Computed values

At the G0W0 from r2SCAN (with r2SCAN's spin-orbit coupling added) level, monoclinic La2(CN2)3 (C2/m) shows a smallest direct bandgap in single-shot GW (G₀W₀) with spin–orbit effects of 4.62 eV and a theoretical offset of the smallest direct gap above the band gap in G0W0 with SOC of 0.05 eV. According to r2SCAN+rVV10, CsF(100) with a Ba2ZrO4(001) overlayer has a work of separation of 0.804 J/m², a shortest interatomic distance across the interface of 2.71 Å and a dipole potential step across the interface of 0.729 eV. At the r2SCAN+rVV10 with HSE06 band edges level, a film of RuSi(100) on Sr4P2O(001) shows a VBM of RuSi relative to Sr4P2O of 0.791 eV and a CBM of RuSi relative to Sr4P2O of -0.418 eV. At the r2SCAN+rVV10 with HSE06 band edges level, P4/mbm RbAlF4(001) on P2/c InTaO4(010) shows a VBM of RbAlF4 relative to InTaO4 of 0.605 eV and a CBM of RbAlF4 relative to InTaO4 of 4.91 eV. According to dielectric-dependent PBE0, the a-Al0.6Zn0.4O1.3/GaN insulator-semiconductor interface (remark: a learned potential made the glass) has a theoretical insulator band gap of 5.66 eV. At the r2SCAN+rVV10 level, the W(110)–NaF(110) (rock salt structure) interface (remark: this method failed a lab check: a work of adhesion's change between two substrates) shows a work of separation of 0.820 J/m², a work of adhesion Wad (at most 2γ_metal) of 0.823 J/m² and a Young contact angle θY of 142 degrees. According to r2SCAN+rVV10 with HSE06 band edges, Sb2Te2Se on MoTeS has a CBM of Sb2Te2Se relative to MoTeS of 0.199 eV. According to r2SCAN+rVV10 with HSE06 band edges, a film of CuBSe2(110) on Ge2Sb2Te5(0001) has a VBM of CuBSe2 relative to Ge2Sb2Te5 of -0.873 eV and a CBM of CuBSe2 relative to Ge2Sb2Te5 of 1.14 eV. At the r2SCAN+rVV10 level, CuInS2(101) with an InN(11-20) overlayer shows a work of separation of 1.06 J/m², a shortest interatomic distance across the interface of 2.15 Å and a dipole potential step across the interface of -0.565 eV. At the r²SCAN level, the (120) surface of Zr2Ga3 (Fdd2) shows an electron work function of 4.3 eV. At the r²SCAN level, α-MoSi2 shows a bulk modulus B0 of 220 GPa. Measurements on it find a bulk modulus of 193.5 GPa (tetragonal, about 96% dense, 6.041 g/cc). According to r2SCAN+rVV10 with HSE06 band edges, the Nb2GaC(0001)/RbLuSe2(0001) contact (remark: this method failed a lab check: a barrier's change between two metals on one substrate) has an n-type Schottky barrier of 2.65 eV and a p-type Schottky barrier of 0.00558 eV.